First-principles data

With DFT (r2SCAN), we obtain for full-Heusler GaFeCo₂ a root-mean-square Fermi velocity of 6.80 10⁵ m/s, a plasma frequency along a of 5.96 eV, a plasma frequency along b of 5.96 eV and a plasma frequency along c of 5.96 eV. With the study of a defect (r²SCAN, against HSE06's band edges), we obtain for an interstitial H atom (Hᵢ) in YSrLiS₃ (Pnma) a defect's formation energy in mid-gap, under the growth that favours it of 1.04 eV. With DFT (r2SCAN), we obtain for CdMgGe₂P₄ (I-4) an energy of formation of -0.3 eV/atom. With hybrid DFT (HSE06), we obtain for DyMg₄O₁₀B₃ (Cm) (remark: 4f levels left out) a calculated least direct gap of 5.98 eV.